Simulation summary

[r2SCAN-D4//ωB97X-D3(BJ)] exchange reaction RhH(CO)4(g) + In(CH3)3(g) → Rh(CH3)(CO)4(g) + InH(CH3)2(g) (remark: not checked against measurements; a far lower saddle may exist): 298 K activation enthalpy for the singlet channel measured from the separated-reactant asymptote = 165.4 kJ mol⁻¹
[ωB97M-V//ωB97X-D3(BJ)] reaction of SiH3N(CH3)2 with CH3C(O)OH to form SiH3OC(CH3)(O) and HN(CH3)2 in the gas phase (remark: this method missed its lab check on activation energies): 298 K activation enthalpy for the singlet channel measured from the separated-reactant asymptote = -26.4 kJ mol⁻¹
[ωB97M-V//ωB97X-D3(BJ)] gas-phase protolysis NiCp(NO) + HI → NiI(NO) + CpH (remark: this method missed its lab check on activation energies; spin-contaminated): 298 K activation enthalpy for the singlet channel measured from the separated-reactant asymptote = 81.1 kJ mol⁻¹
[PW6B95-D3(BJ)//ωB97X-D3(BJ)] protolysis reaction RhCl3(g) + HN(CH3)2(g) → Rh(N(CH3)2)Cl2(g) + HCl(g) (remark: the same calculation in ωB97M-V missed its lab check on activation energies; a ground state's spin is unsure): H(TS) − H(separated reactants) at 298 K on the triplet (S = 1) surface = -17.4 kJ mol⁻¹
[ωB97M-V//ωB97X-D3(BJ)] reaction of WBr5 with HI to form WBr4I and HBr in the gas phase (remark: this method missed its lab check on activation energies; strong spin-orbit coupling is left out): enthalpy barrier at 298 K with respect to the free reactants on the doublet potential energy surface = 22.2 kJ mol⁻¹
[PBE0-D3(BJ)//ωB97X-D3(BJ)] the gas-phase oxidative addition Ir(hfac)(CO) + H2O → IrH(hfac)(OH)(CO), hfac: hexafluoroacetylacetonate (remark: the same calculation in ωB97M-V missed its lab check on activation energies): 298 K activation enthalpy for the singlet channel measured from the separated-reactant asymptote = -54.7 kJ mol⁻¹
[PBE0-D3(BJ)//ωB97X-D3(BJ)] the gas-phase protolysis Ni(EtCp)2 + N2H4 → Ni(NH2NH)(EtCp) + EtCpH, EtCpH: 1-ethylcyclopentadiene (remark: the same calculation in ωB97M-V missed its lab check on activation energies): H(TS) − H(separated reactants) at 298 K on the triplet (S = 1) surface = 109.9 kJ mol⁻¹
[ωB97M-V//ωB97X-D3(BJ)] homogeneous gas reaction in which Co(CH2CHCH2)(CO)2 oxidatively adds CH3OH to afford CoH(CH2CHCH2)(CH3O)(CO)2 (remark: this method missed its lab check on activation energies): 298 K activation enthalpy for the singlet channel measured from the separated-reactant asymptote = 128.0 kJ mol⁻¹
[PW6B95-D3(BJ)//ωB97X-D3(BJ)] gas-phase ligand exchange MoO2(acac)2 + Al(CH3)3 → MoO2(acac)(CH3) + Al(acac)(CH3)2, acac: acetylacetonate (remark: not checked against measurements): 298 K activation enthalpy for the singlet channel measured from the separated-reactant asymptote = -24.6 kJ mol⁻¹
[r2SCAN-D4//ωB97X-D3(BJ)] gas-phase ligand exchange Ti(N(CH3)2)3Cp + AlCl3 → Ti(N(CH3)2)3Cl + AlCpCl2 (remark: not checked against measurements; the saddle lies below the separated products; a lower saddle may exist; a far lower saddle may exist): 298 K activation enthalpy for the singlet channel measured from the separated-reactant asymptote = -11.3 kJ mol⁻¹
[PBE0-D3(BJ)//ωB97X-D3(BJ)] reaction of MoF5I with HI to form MoF4I2 and HF in the gas phase (remark: the same calculation in ωB97M-V missed its lab check on activation energies): 298 K activation enthalpy for the singlet channel measured from the separated-reactant asymptote = 75.4 kJ mol⁻¹
[PW6B95-D3(BJ)//ωB97X-D3(BJ)] oxygen-transfer redox reaction IrCl(CO)2(g) + N2O(g) → IrOCl(CO)2(g) + N2(g) (remark: the same calculation in ωB97M-V missed its lab check on activation energies; part of the path wasn't followed, so the barrier may be higher; strong spin-orbit coupling is left out; a far lower saddle may exist): 298 K activation enthalpy for the singlet channel measured from the separated-reactant asymptote = 97.1 kJ mol⁻¹
[r2SCAN-D4//ωB97X-D3(BJ)] gas-phase abstraction TiCpCl3 + GeH3 → TiCpCl2 + GeH3Cl (remark: the same calculation in ωB97M-V missed its lab check on activation energies): enthalpy barrier at 298 K with respect to the free reactants on the doublet potential energy surface = -9.2 kJ mol⁻¹
[PBE0-D3(BJ)//ωB97X-D3(BJ)] the gas-phase ligand exchange AlH(C2H5)2 + SiH4 → AlH2(C2H5) + SiH3CH2CH3 (remark: not checked against measurements): 298 K activation enthalpy for the singlet channel measured from the separated-reactant asymptote = 69.1 kJ mol⁻¹
[ωB97M-V//ωB97X-D3(BJ)] the gas-phase ligand exchange GaF3 + SiCl(CH3)3 → GaClF2 + SiF(CH3)3 (remark: not checked against measurements): 298 K activation enthalpy for the singlet channel measured from the separated-reactant asymptote = -36.3 kJ mol⁻¹
[PBE0-D3(BJ)//ωB97X-D3(BJ)] reaction of Ta(CH3)3Cl2 with CH3SH to form Ta(CH3S)(CH3)2Cl2 and CH4 in the gas phase (remark: the same calculation in ωB97M-V missed its lab check on activation energies): 298 K activation enthalpy for the singlet channel measured from the separated-reactant asymptote = 42.8 kJ mol⁻¹
[r2SCAN-D4//ωB97X-D3(BJ)] the gas-phase oxidative addition RhH(PF3)3 + SiH2Cl2 → RhH(SiH2Cl)Cl(PF3)3 (remark: the same calculation in ωB97M-V missed its lab check on activation energies): 298 K activation enthalpy for the singlet channel measured from the separated-reactant asymptote = 14.5 kJ mol⁻¹
[PW6B95-D3(BJ)//ωB97X-D3(BJ)] reaction of TiF4 with CH3CH2OH to form Ti(CH3CH2O)F3 and HF in the gas phase (remark: the same calculation in ωB97M-V missed its lab check on activation energies): 298 K activation enthalpy for the singlet channel measured from the separated-reactant asymptote = 16.6 kJ mol⁻¹
[ωB97M-V//ωB97X-D3(BJ)] bimolecular gas-phase insertion step SiF2 + Ti(CH3)Cl3 → Ti(SiClF2)(CH3)Cl2 (remark: this method missed its lab check on activation energies): 298 K activation enthalpy for the singlet channel measured from the separated-reactant asymptote = 2.1 kJ mol⁻¹
[r2SCAN-D4//ωB97X-D3(BJ)] gas-phase protolysis Mo(CH2CHCH2)Cp(CO)2 + (CH3)3CNH2 → Mo((CH3)3CNH)Cp(CO)2 + CH3CHCH2 (remark: the same calculation in ωB97M-V missed its lab check on activation energies): 298 K activation enthalpy for the singlet channel measured from the separated-reactant asymptote = 97.2 kJ mol⁻¹
[ωB97M-V//ωB97X-D3(BJ)] reaction of SiH3N(CH3)2 with PH3 to form PH2SiH3 and HN(CH3)2 in the gas phase (remark: this method missed its lab check on activation energies): 298 K activation enthalpy for the singlet channel measured from the separated-reactant asymptote = 131.1 kJ mol⁻¹
[ωB97M-V//ωB97X-D3(BJ)] gas-phase protolysis WH2Cp2 + CH3CH(CH3)OH → WH(CH3CH(CH3)O)Cp2 + H2 (remark: this method missed its lab check on activation energies): 298 K activation enthalpy for the singlet channel measured from the separated-reactant asymptote = 231.4 kJ mol⁻¹
[PW6B95-D3(BJ)//ωB97X-D3(BJ)] exchange reaction MoO2Br2(g) + SiCl(CH3)3(g) → MoO2BrCl(g) + SiBr(CH3)3(g) (remark: not checked against measurements): 298 K activation enthalpy for the singlet channel measured from the separated-reactant asymptote = 99.6 kJ mol⁻¹
[PBE0-D3(BJ)//ωB97X-D3(BJ)] gas-phase protolysis MoO2(acac)2 + HCOOH → MoO2(HCOO)(acac) + Hacac, Hacac: acetylacetone (enol), acac: acetylacetonate (remark: the same calculation in ωB97M-V missed its lab check on activation energies; the saddle lies below the separated products): 298 K activation enthalpy for the singlet channel measured from the separated-reactant asymptote = -15.0 kJ mol⁻¹
[CCSD(T)//ωB97X-D3(BJ)] bimolecular gas-phase insertion step SiHCl + SiHCl3 → SiHCl2SiHCl2 (remark: the same calculation in ωB97M-V missed its lab check on activation energies): 298 K activation enthalpy for the singlet channel measured from the separated-reactant asymptote = 15.9 kJ mol⁻¹
[CCSD(T)//PBE0-D3(BJ)] the gas-phase reaction IrHCl2 → IrCl + HCl (remark: not checked against measurements; the saddle lies below the separated products; the program warned about an electronic state): single-step barrier height in enthalpy at 298 K = 140.8 kJ mol⁻¹
[ωB97M-V//ωB97X-D3(BJ)] exchange reaction GaH2(C2H5)(g) + SiH4(g) → GaH3(g) + SiH3CH2CH3(g) (remark: not checked against measurements): 298 K activation enthalpy for the singlet channel measured from the separated-reactant asymptote = 110.6 kJ mol⁻¹
[r2SCAN-D4//ωB97X-D3(BJ)] the gas-phase protolysis SiF4 + HBr → SiBrF3 + HF (remark: the same calculation in ωB97M-V missed its lab check on activation energies): 298 K activation enthalpy for the singlet channel measured from the separated-reactant asymptote = 144.9 kJ mol⁻¹
[ωB97M-V//ωB97X-D3(BJ)] reaction of WO(NH2)2F2 with NH3 to form WO(NH2)3F and HF in the gas phase (remark: this method missed its lab check on activation energies; the saddle lies below the separated products): 298 K activation enthalpy for the singlet channel measured from the separated-reactant asymptote = 35.8 kJ mol⁻¹
[CCSD(T)//ωB97X-D3(BJ)] reaction of BCl2CH3 with HCl to form BCl3 and CH4 in the gas phase (remark: the same calculation in ωB97M-V missed its lab check on activation energies): 298 K activation enthalpy for the singlet channel measured from the separated-reactant asymptote = 135.4 kJ mol⁻¹
[ωB97M-V//ωB97X-D3(BJ)] the gas-phase protolysis Hf(N(CH3)2)4 + (CH3)3CNH2 → Hf((CH3)3CNH)(N(CH3)2)3 + HN(CH3)2 (remark: this method missed its lab check on activation energies): 298 K activation enthalpy for the singlet channel measured from the separated-reactant asymptote = -0.4 kJ mol⁻¹
[CCSD(T)//ωB97X-D3(BJ)] the gas-phase protolysis BCl3 + HBr → BBrCl2 + HCl (remark: the same calculation in ωB97M-V missed its lab check on activation energies; its basis overbinds saddles with such heavy atoms, so the barrier is probably too low): 298 K activation enthalpy for the singlet channel measured from the separated-reactant asymptote = 98.4 kJ mol⁻¹